Simulation summary

vacuum-separated ZrO₂ (101) slab containing 6 cation planes and constructed from the tetragonal structure (space group P42/nmc), indexed in a 3.6 × 3.6 × 5.2 Å basis, double-sided H₂O adsorption, 2 per side per 45 Å² cell by LDA on r²SCAN+rVV10 geometries (remark: not checked against measurements; sensitive to the arrangement of H) -> absolute difference in E_vac between the top and bottom surfaces 0.00 eV